Simulation summary

| Crystal | Case | Functional | Remark | Result |
|---|---|---|---|---|
| SiGe (F-43m) with Sb replacing 1.56% of the Si atoms (3.7×10²⁰ cm⁻³) | ordered alloy, neutral dopants in a periodic supercell, undoped r2SCAN lattice parameters, without SOC | r2SCAN | not checked against measurements | free-electron-to-donor ratio n/ND 1 |
| amorphous InGaZnO4 | Ga atom (bonded to 5 O; 3.55 Å from the defect) at an O vacancy holding one H (charge +1; as H on metal; the missing O was bonded to 1 In, 1 Ga and 2 Zn; nearest metals Ga at 2.0 Å, Zn at 2.2 Å, Zn at 2.4 Å, In at 3.0 Å and Ga at 3.1 Å) | LAK on r²SCAN geometries | such values missed their lab check; a learned potential made the glass | ⁷¹Ga quadrupolar coupling constant C_Q -25.8 MHz |
| a-SiO2 with a surface OH coverage of 4.1 per nm² | reaction OH* + MeSO3H → O3SMe* + H2O (MeSO3H = methanesulfonic acid), in-plane cell area 1.45 nm² | ωB97M-V//r²SCAN+rVV10 with a CCSD(T) cluster correction | r2SCAN+rVV10 missed its lab check on barriers; one patch of a glass that a learned potential made; the slab has a lower form | saddle-point energy relative to the isolated reactants -0.48 eV |
| OH-terminated a-WO3 (4.1 OH/nm²) as a model for tungsten native oxide | acetic acid adsorbed, in-plane cell area 1.46 nm² | HSE06-D3(BJ)//r²SCAN+rVV10 | not checked against measurements; one patch of a glass that a learned potential made | energy change on adsorption of the intact molecule (negative if bound) -0.98 eV |
| gas-phase dissociation SbEtCl2⁺ → SbCl2⁺ + C2H5 | - | ωB97M-V//ωB97X-D3(BJ) | not checked against measurements | energy of dissociation at 0 K 1.67 eV |
| a-Ta2O5 with a surface OH coverage of 4.7 per nm² | reaction O-H* + Mo(NMe2)4 → O-Mo(NMe2)3* + HNMe2 (with further changes of bonds; Mo(NMe2)4 = tetrakis(dimethylamido)molybdenum), in-plane cell area 1.27 nm² | r²SCAN+rVV10 | one patch of a glass that a learned potential made; the slab has a lower form | H–N separation at the saddle point for the bond that forms 1.59 angstrom; Mo–O separation at the saddle point for the bond that forms 2.27 angstrom; dTS(O–H) of the bond cleaved in the reaction 1.05 angstrom; dTS(Mo–N) of the bond cleaved in the reaction 2.16 angstrom; lower bound on the imaginary frequency along the reaction coordinate at the transition state 188 cm⁻¹ |
| Ir(CH2CHCH2)3/SiH3N(CH3)2 thermal ALD process for IrSi on Si-terminated IrSi(011) (b < a < c) | doses: 10 Pa for 2 s then 100 Pa for 10 s, with 5 s purges | a mean-field microkinetic model on rev-vdW-DF2 (worse than guessing on published processes) | this model missed its lab check; growth from the precursor alone may be false; the model has no sink for the precursor's carbon, so any that stays limits growth; unlimited, CVD-like growth from an endless supply of gas, off the film's composition, with solid C favoured | net GPC (Ir, 300 °C) 8.7 atoms/nm²; net GPC (Si, 300 °C) 14 atoms/nm²; net GPC (Ir, 400 °C) 430 atoms/nm²; net GPC (Si, 400 °C) 710 atoms/nm² |
| SnF4(PH3) → SnF4 + PH3 (gas phase) | - | B2GP-PLYP-D3(BJ)//ωB97X-D3(BJ) | not checked against measurements | dissociation energy at 0 K 0.62 eV |